According to ωB97M-V//r2SCAN+rVV10, bis(cyclopentadienyl)ruthenium adsorbed on a full inhibitor layer of bis(dimethylamino)dimethylsilane (bound by SiMe2(NMe2)2 + H* → SiC4H12N* + C2H7N; 2.1 per nm²) on a-SiO2 (4.1 OH/nm²) (surface cell area 1.45 nm²) (remark: not checked against measurements; one patch of a glass that a learned potential made; the slab has a lower form) has an energy of molecular adsorption, with negative values meaning bound of -0.82 eV.